formula & case & method & remark & O K-edge absorption cross section at the 1st of 3 peaks [Mb] & O K-edge XANES peak height (absolute cross section, 2nd of 3 peaks) [Mb] & O K-edge absorption cross section at the 3rd of 3 peaks [Mb] \\
\hline
amorphous form of InGaZnO$_4$ & O atom (neighbours Ga at 1.87 Å (which has 5 O), Ga at 1.91 Å (4 O), In at 2.19 Å (5 O), In at 2.38 Å (6 O)), defect-free quenched configuration #3, spectral broadening 1 eV, measured ZnO peak used as the energy calibration standard & LAK with a full core hole on r2SCAN geometries & not checked against measurements; a learned potential made the glass & 1.12 & 0.89 & 0.62 \\